Zr3SnSe6Te2 in P1
functional: r2SCAN+D3(BJ)
volume per atom: 28 A^3/atom